hybrid DFT (HSE06) run on Sc5CoAg4 intermetallic in P4/mmm, no. 123, (110) slab, 4.6 Å thick layer finished: vacuum work function = 3.5 eV
DFT (r2SCAN) run on NiAl5 intermetallic in P4/mmm, no. 123, (110) slab, 3.9 Å thick layer finished: vacuum work function = 4.6 eV
DFT (r2SCAN) run on Nb3Mo13 in Pm-3m, neutral Mo vacancy (site 4 of 4), 32-atom cell, Mo-rich (remark: doubtful) finished: defect formation energy = 3.5 eV
vdW-DF-cx run on HfIrCoAl intermetallic in F-43m, no. 216, (110) slab, 4.3 Å thick layer (remark: doubtful: it includes the strain energy of another functional's geometry) finished: E_surf = 2.3 J m-2
HISS run on ordered In0.5Al0.5Se in P-1, no. 2, (100) slab, 9.9 Å thick layer finished: computed energy gap = 1.8 eV
DFT (r2SCAN) run on Ti3W3Al2 intermetallic in R32, no. 155, (10-10) slab, 4.1 Å thick layer finished: E_surf = 2.3 J m-2
DFT (PBEsol) run on L12 MnPt3 in Pm-3m, no. 221, Zn_Pt, site fraction 1/24 finished: density of states within about 0.4 eV of the Fermi energy = 0.794 states/eV per atom, spin polarisation near the Fermi level = 40.79 %, largest single-site spin moment (m_max) = 3.772 μB
DFT (LDA) run on TaSn2 intermetallic in Fddd, no. 70 finished: computed energy gap = 0.0 eV
WC run on SrRhGa3 in I4mm, (100) surface, 8.7 Å film finished: density of states within about 0.2 eV of the Fermi energy = 0.635 states/eV per atom
hybrid DFT (HSE06) run on Au4GaSnSb2 in I4/mmm (remark: doubtful: it includes the strain energy of another functional's geometry) finished: formation energy from the elements = 0.0 eV/atom
DFT (r2SCAN) run on RuWO5 (ruthenium tungsten oxide) in Pmma, no. 51, N_O (next to 2 Ru), site fraction 1/20 finished: substitution energy E_sub = 2.5 eV
DFT (PBEsol) run on FePd6Zn5 intermetallic in C2/m, no. 12, (100) slab, 6.5 Å thick layer finished: density of states within about 0.2 eV of the Fermi energy = 0.502 states/eV per atom, spin polarisation near the Fermi level = -35.31 %, largest single-site spin moment (m_max) = 3.153 μB
DFT (r2SCAN) run on ordered Hf2BiAs0.5P0.5 in P-3m1, no. 164, neutral Hf_i, calculated in a cell of 32 atoms finished: density of states within about 0.4 eV of the Fermi energy = 0.343 states/eV per atom
DFT (r2SCAN) run on SrIrZn2 intermetallic in P63/mmc, no. 194, (10-10) slab, 7.4 Å thick layer (remark: doubtful) finished: vacuum work function = 3.4 eV
PET-OMat-S (machine-learned potential) run on MoSi3C4 in Cm, no. 8, (010) slab, 6.1 Å thick layer finished: E_surf = 2.0 J m-2
DFT (PBEsol) run on Nb4MoCN4 in P3m1, no. 156, neutral v_Nb (site 1 of 4), calculated in a cell of 40 atoms finished: density of states within about 0.4 eV of the Fermi energy = 0.211 states/eV per atom